{"formula": "an As dangling bond (backed by one As, one Ga and one In) near the interface of Al2O3 on As-terminated In0.5Ga0.5As(001)", "case": "1.4 Å into the In0.5Ga0.5As from interface 2, the lower As-terminated (001) face of In0.5Ga0.5As against Al2O3, total charge 0, reaction: As-H → bare As + H in a nearby bond", "xc": "r²SCAN", "remark": "one path at one site in one model; the bonds that change differ from those named; the reactants have a lower arrangement; not checked against measurements", "energy of the initial state relative to the neutral passivated site alone [eV]": 0.31}
{"formula": "an N dangling bond (backed by two Si) near the interface of Si3N4 on the polar faces of GaN", "case": "3.3 Å into the amorphous Si3N4 from interface 2, the N face, (000-1), of GaN against Si3N4, total charge 0, reaction: N-H → bare N + H on a nearby anion", "xc": "HSE06", "remark": "one path at one site in one model; the reactants have a lower arrangement; not checked against measurements", "energy of the initial state relative to the neutral passivated site alone [eV]": 0.32}